First-principles data

revTPSS gives Hf1 N8 Ti6 Zr1 [Fmmm] ([100], [010] shear strain component = +4.5%) a density of states N(E) averaged over approximately EF ± 0.4 eV of 0.400 states/eV per atom.
GGA-PBEsol predicts that Ag1 Sn1 Zr1 [Pnma] has a density of states N(E) averaged over approximately EF ± 0.4 eV of 0.425 states/eV per atom.
rSCAN predicts that N1 Nb1 [Cmcm] has a density of states N(E) averaged over approximately EF ± 0.4 eV of 0.308 states/eV per atom.
r2SCAN+D3(BJ) gives Se7 Ta2 Te1 Ti2 [Pm] (biaxially strained by -2% in the (001) plane) a density of states N(E) averaged over approximately EF ± 0.4 eV of 0.415 states/eV per atom, a strain energy Es of 9.322 meV per atom and a ⟨σ∥⟩ (tension positive) of -3.261 GPa.
DFT-LDA predicts that Sc6Bi2SbTe3 [C2/m] has a density of states N(E) averaged over approximately EF ± 0.4 eV of 0.588 states/eV per atom.
r2SCAN+SOC predicts that Hf5Al4 [P63/mcm] has a density of states N(E) averaged over approximately EF ± 0.4 eV of 0.737 states/eV per atom.
GGA-PBEsol predicts that Cu1 Nb16 Pt1 [Cmmm] (biaxially strained by +0.8% in the (010) plane) has a density of states N(E) averaged over approximately EF ± 0.4 eV of 0.965 states/eV per atom, a strain energy Es of 1.571 meV per atom and a ⟨σ∥⟩ (tension positive) of 1.732 GPa.
MS-PBEl predicts that Al4 As1 Ga4 P1 Sb6 [Cm] has a density of states N(E) averaged over approximately EF ± 0.4 eV of 0.048 states/eV per atom.